{"compound": "HfCp(NMe2)3 adsorbed on bare NiSi(010), in the setting Pnma, whose b is the shortest axis", "system": "coverage 0.44 per nm², intact", "method": "r2SCAN+rVV10", "remark": "the thin slab distorts; the surface is metastable, as it has a lower form", "net Bader charge of the adsorbate [e]": -0.07, "ΔΦ_ads [eV]": -1.14}
{"compound": "gas-phase dissociative ionization e⁻ + Ga(allyl)Me → Ga(allyl)⁺ + CH3 + 2 e⁻", "method": "PBE0-D3(BJ)//ωB97X-D3(BJ)", "remark": "not checked against measurements", "0 K thermochemical limit for the reaction [eV]": 8.41}
{"compound": "V_O in a-In-Zn-O (In:Zn = 2:1)", "system": "number of atoms: 168, sample index: 5, Fermi level: CBM, reference: ½O2", "method": "HSE06", "remark": "a learned potential made the glass; not checked against measurements", "E_form (q = 0, most stable site) [eV]": 2.28}
{"compound": "interstitial H near the interface of amorphous Al2O3 on β-Ga2O3(-201)", "system": "1.2 Å from interface 2 in a-Al2O3, bonded to 1 O for q = +1 and to 1 Ga for q = -1", "method": "HSE06", "remark": "one site in one model; a metastable level; this method missed its lab check; includes rebonding", "vertical level above valence band of β-Ga2O3 (charge 0 to -1) [eV]": 4.44, "ionic relaxation energy in charge state -1 after a vertical transition from charge state 0 [eV]": 2.22, "vertical level above valence band of β-Ga2O3 (charge -1 to 0) [eV]": 0.79, "ionic relaxation energy in charge state 0 after a vertical transition from charge state -1 [eV]": 1.42, "mass-weighted displacement ΔQ between charge states 0 and -1 [amu^½ Å]": 3.5}